Computed values

1. Ag3F8 (P2_1/c, no. 14): HSE computed energy gap 1.87 eV
2. GaCuGeS4 (I-4, no. 82): HSEsol computed energy gap 2.90 eV
3. BaAl2Se2S2 (Cccm): HSE computed energy gap 4.28 eV
4. BeVO6As (P1, no. 1): r²SCAN computed energy gap 3.58 eV
5. KHI2 (I4/mcm, no. 140): r²SCAN+rVV10 computed energy gap 4.11 eV
6. Ho5Tl3 (I4/mcm): GGA-PBE (remark: 4f levels left out) computed energy gap 0.00 eV
7. antifluorite K2Po: HSE computed energy gap 2.36 eV
8. HfLaF7 (P2_1/m, no. 11): HSE computed energy gap 9.20 eV
9. NbAuTl2O4 (P4/mmm, no. 123): HSE computed energy gap 1.55 eV
10. VMnF6 (R-3, no. 148): r²SCAN+U computed energy gap 1.18 eV
11. HgSe (P4, no. 75): r²SCAN computed energy gap 2.00 eV; vs measured: HgSe (F-43m): band gap = 0.0 eV (zero-gap material)
12. Os4CeB4 (P4_2/nmc, no. 137): r²SCAN computed energy gap 0.00 eV
13. In2MgSiP4 (I-42m, no. 121): HSE computed energy gap 2.40 eV
14. LaCuW2O8 (P-1): HSE computed energy gap 2.63 eV
15. EuB2O3F2 (P31m, no. 157): r²SCAN computed energy gap 2.60 eV
16. Tl4CsBr5 (P4/mmm, no. 123): r²SCAN+rVV10 computed energy gap 2.53 eV